First-principles data

- NaMgIrH6 (space group F-43m), neutral Na-on-Mg antisite, 36-atom cell, from the pure elements: PBEsol formation enthalpy 2.45 eV
- tetragonal YFePdSi2 (space group I-4m2), neutral missing palladium atom (VPd), 25-atom cell, from the pure elements: r2SCAN formation enthalpy 2.12 eV
- rhombohedral potassium calcium bromide (space group R-3), neutral missing calcium atom (VCa), 30-atom cell, from the pure elements: SevenNet-0 (machine-learned potential) formation enthalpy 6.36 eV
- trigonal ordered SnS0.75Se0.25Te (space group P3m1), neutral selenium on the sulfur site (SeS) (site 3 of 3), 36-atom cell, from the pure elements: r²SCAN+D3(BJ) formation enthalpy 0.04 eV
- tetragonal LaZn2Al2 (space group I4/mmm), neutral missing aluminum atom (VAl), 25-atom cell, from the pure elements: HSE06 (remark: doubtful: it includes the strain energy of another functional's geometry) formation enthalpy 1.87 eV
- monoclinic Sn2Si4C3Ge3 (space group Pm), neutral silicon on the tin site (SiSn) (next to 1 C), 24-atom cell, from the pure elements: PBEsol formation enthalpy -0.83 eV
- hexagonal TmPtP (space group P-6m2), neutral phosphorus on the platinum site (PPt), 24-atom cell, from the pure elements: PET-OMat-S (machine-learned potential) formation enthalpy 2.07 eV
- InAuCuBi (space group P3m1), neutral In-on-Bi antisite, 36-atom cell, from the pure elements: LDA (remark: doubtful: it includes the strain energy of another functional's geometry) formation enthalpy -0.21 eV
- tetragonal ScAl5N6 (space group P-4m2), neutral missing scandium atom (VSc), 48-atom cell, from the pure elements: vdW-DF-C09 (remark: doubtful: it includes the strain energy of another functional's geometry) formation enthalpy 9.18 eV
- Ti2Ni3Cu3 (space group R32), neutral Ni-on-Ti antisite, 32-atom cell, from the pure elements: r2SCAN formation enthalpy 2.10 eV
- trigonal PdNi2InSb (space group P3m1), neutral missing indium atom (VIn), 30-atom cell, from the pure elements: optPBE-vdW (remark: doubtful: it includes the strain energy of another functional's geometry) formation enthalpy 2.28 eV
- trigonal Al3P2As (space group P3m1), neutral missing arsenic atom (VAs), 24-atom cell, from the pure elements: r2SCAN (remark: doubtful) formation enthalpy 4.41 eV
- cubic LiPtIn2 (space group Fm-3m), neutral missing indium atom (VIn), 32-atom cell, from the pure elements: revTPSS (remark: doubtful: it includes the strain energy of another functional's geometry) formation enthalpy 0.86 eV
- rhombohedral GeSi11 (space group R3), neutral silicon on the germanium site (SiGe), 48-atom cell, Si-rich: PET-OMat-S (machine-learned potential) formation enthalpy 0.09 eV
- monoclinic Rb2OsF2Cl4 (space group C2/m), neutral rubidium interstitial (Rb_{i}), 36-atom cell, from the pure elements: PBEsol formation enthalpy -0.98 eV
- cubic Fr2AgF6 (space group Fm-3m), neutral missing francium atom (VFr), 36-atom cell, from the pure elements: PBEsol formation enthalpy 5.26 eV